{"formula": "amorphous InGaZnO4 generated with a cooling rate of 3 K/ps", "case": "Zn atom (bonded to 4 O; 3.43 Å from the defect) at an O vacancy (charge +2; the missing O was bonded to 2 In and 1 Ga; nearest metals In at 2.5 Å, In at 2.6 Å, Ga at 2.6 Å, Ga at 3.2 Å and Zn at 3.2 Å)", "xc": "r2SCAN", "remark": "not checked against measurements; a learned potential made the glass; without the cell's charged background, about 0.2 eV higher per unit of positive charge; with the core hole its sign may differ", "initial-state contribution to the Zn 1s binding energy shift from the average over Zn atoms in the defect-free film [eV]": -0.08, "initial-state zinc 1s core-electron binding energy minus that of the same atom without the defect [eV]": -0.04}